DFT results

1. NbAuIn in P6_3/mmc, hexagonal, lattice parameters set to NbAuAl values: DFT (r2SCAN) elastic modulus C33 350.9 GPa, elastic modulus C44 89.69 GPa, Poisson's ratio ν_H in the Hill approximation 0.342, longitudinal sound speed in the polycrystalline material 5.310 km/s, speed of sound (shear waves, polycrystal) 2.599 km/s, elastic-constant Debye temperature T_D 340.0 K
2. MoIrNi in P2_1/m, monoclinic, (001) in-plane biaxial strain of -1%: DFT (r2SCAN) length of lattice vector a 4.565 Å, cell parameter along the b axis 4.269 Å, unit-cell edge length c 4.669 Å, density 14.48 g/cm^3, average distance from each atom to its closest neighbor 2.576 Å, shortest Ni–neighbor distance in the first coordination shell 2.567 Å
3. VP4 in C2/c, monoclinic, (100) in-plane biaxial strain of +1.5%: DFT-LDA density of states within about 0.2 eV of the Fermi energy 0.503 states/eV per atom
4. Sr2Cu2O5 in Pbam, -1.2% uniaxial strain along [100]: HSEsol (remark: doubtful) theoretical energy band gap 0.43 eV
5. Cu7In in Fm-3m, cubic: PET-OMAD-S (machine-learned potential) softest optical mode frequency at q = 0 (negative if unstable) 81.74 cm^-1
6. HgN3 in P2_1/c, monoclinic, pressurized to 2 GPa: B1WC theoretical minimum direct energy gap 3.343 eV
7. BeZn3S2Se2 in R3m, rhombohedral: TPSSh theoretical energy band gap 2.78 eV
8. GeSi5 in P-3m1, trigonal, +2% [0001] uniaxial strain, lateral dimensions fixed: HSE06@PBE theoretical energy band gap 0.87 eV
9. Al4SnSb2Se in I-42m: DFT (r2SCAN) elastic-constant Debye temperature T_D 299.1 K
10. RbAgSiH6 in P312, trigonal: SevenNet-0+D3(BJ) (machine-learned potential) cell volume per atom 12.4 Å³/atom
11. CaMg2S3 in C2/c: DFT (PBEsol) orientationally averaged electronic relative permittivity ε_r,∞ 5.492, long-wavelength refractive index n_∞ averaged over polarisation directions 2.344
12. CoCu3Al in I4mm: WC (remark: doubtful: it includes the strain energy of another functional's geometry) heat of formation -0.01 eV per atom
13. RuAg3Co2 in P3m1, trigonal, lattice parameters set to RuNi3Co2 values: mTASK density of states within about 0.2 eV of the Fermi energy 0.558 states/eV per atom, spin polarisation in the vicinity of the Fermi level -30.44 %, maximum atom-resolved spin moment 1.894 μB
14. WRu2Pt in Amm2: mBEEF density of states within about 0.2 eV of the Fermi energy 0.650 states/eV per atom
15. ScC2 in C2/m, monoclinic: DFT (PBEsol) elastic-constant Debye temperature T_D 646.3 K
16. Pb3MgS4 in P4/mmm, +1% biaxial strain in the (001) plane: hybrid DFT (HSE06) theoretical minimum direct energy gap 0.863 eV, m_h* (harmonic average over directions) 0.149 m_e, energy relative to the unstrained structure 2.076 meV atom⁻¹, average in-plane stress (tensile positive) 1.355 GPa